We ran r2SCAN+rVV10 on the (001) facet of Dy₂S₄Zn (Pnma, orthorhombic) and found that its surface energy σ is 0.9 J m-2.

We ran r2SCAN+rVV10 on the (110) facet of AsBeGeP (Cc, monoclinic) and found that its surface energy σ is 1.2 J m-2.

When the (110) facet of GeHg₂Te₄ (I4̄, tetragonal) is calculated with r2SCAN+D4, the surface energy σ is 0.4 J m-2.

We ran r2SCAN+U on the (111̄) facet of monoclinic Gd₂Mo₃O₁₂ and found that its surface energy σ is 0.5 J m-2.

When the (011̄5) facet of Ba₂C₆CaN₆O₆ (R3̄, rhombohedral) is calculated with DFT (r2SCAN), the surface energy σ is 0.4 J m-2.

We ran r2SCAN+rVV10 on the (11-20) surface of FeCo3Al2 (P-3m1) and found that its surface energy σ is 2.7 J m-2.

When the (112̄3) facet of C₄CaNi₃O₁₂ (R32, rhombohedral) is calculated with r2SCAN+U, the surface energy σ is 0.8 J m-2.

We ran r2SCAN+rVV10 on the (112̄6) facet of CNNaO (R3m, rhombohedral) and found that its surface energy σ is 0.5 J m-2.

We ran DFT (r2SCAN) on the (001) facet of HfSiV (P4/nmm, tetragonal) and found that its surface energy σ is 2.4 J m-2.

When the (101̄0) facet of O₂Zr₃ (R3̄c, rhombohedral) is calculated with DFT (r2SCAN), the surface energy σ is 1.9 J m-2.

When the (10-11) surface of ZrRh6Ge4 (P-6m2) is calculated with DFT (r2SCAN), the surface energy σ is 1.7 J m-2.

We ran r2SCAN+rVV10 on the (001) facet of As₂La₃O (Pnma, orthorhombic) and found that its surface energy σ is 0.9 J m-2.

When the (001) surface of ScNi3Zn9 (C2/m) (no spin) is calculated with DFT (r2SCAN), the surface energy σ is 1.3 J m-2.

We ran r2SCAN+rVV10 on the (103) surface of Cd2SiTe4 (I-4) (remark: may be polar) and found that its surface energy σ is 0.5 J m-2.

We ran DFT (r2SCAN) on the (021) facet of Cu₂SeSiTe₂ (Cmc2₁, orthorhombic) (remark: may be polar) and found that its surface energy σ is 0.3 J m-2.

We ran r2SCAN+rVV10 on the (102) facet of Cd₂MgSe₄Zn (I4̄, tetragonal) and found that its surface energy σ is 0.5 J m-2.

When the (213) facet of Ag₂GeMnS₄ (I4̄, tetragonal) is calculated with DFT (r2SCAN) (remark: may be polar), the surface energy σ is 0.6 J m-2.

When the (110) surface of Cs4Sb2O5 (Cm) is calculated with r2SCAN+rVV10, the surface energy σ is 0.4 J m-2.

We ran DFT (r2SCAN) on the (0001) facet of Al₁₅La₂Mg₂ (R3̄m, rhombohedral) and found that its surface energy σ is 0.9 J m-2.

We ran r2SCAN+rVV10 on the (101) surface of PbZrS3 (Pnma) and found that its surface energy σ is 0.4 J m-2.

When the (113) facet of Pd₁₃Te₂ (P1̄, triclinic) is calculated with DFT (r2SCAN), the surface energy σ is 1.2 J m-2.

When the (110) facet of BeP₂ (C2/c, monoclinic) is calculated with r2SCAN+rVV10, the surface energy σ is 1.3 J m-2.

We ran DFT (r2SCAN) on the (101̄2) facet of Al₃Hf₅N (P6₃/mcm, hexagonal) and found that its surface energy σ is 2.1 J m-2.

When the (0001) surface of TlLaS2 (R-3m) is calculated with r2SCAN+rVV10, the surface energy σ is 0.3 J m-2.

When the (010) surface of K3SiTe3 (C2/m) is calculated with r2SCAN+rVV10 (remark: may be polar), the surface energy σ is 0.5 J m-2.

When the (201̄) facet of X2 phase O₅SiY₂ is calculated with DFT (r2SCAN), the surface energy σ is 1.1 J m-2.

When the (211) facet of AuOSc₃ (I4/mcm, tetragonal) is calculated with r2SCAN+rVV10, the surface energy σ is 1.8 J m-2.

When the (101) facet of SiTi₂ (I4/mcm, tetragonal) is calculated with DFT-PBEsol, the surface energy σ is 2.4 J m-2.

When the (112) facet of ZnZr₂ (I4/mmm, tetragonal) is calculated with r2SCAN+rVV10, the surface energy σ is 2.0 J m-2.

When the (211) facet of BPSi₂ (I4̄2d, tetragonal) is calculated with DFT (r2SCAN) (remark: may be polar), the surface energy σ is 1.8 J m-2.

We ran DFT (r2SCAN) on the (001) facet of CoSi₂Tm (Cmcm, orthorhombic) (NSP calculation) and found that its surface energy σ is 1.6 J m-2.

When the (001) facet of C₃Hf₂Ta₂ (C2/m, monoclinic) is calculated with DFT (r2SCAN), the surface energy σ is 2.5 J m-2.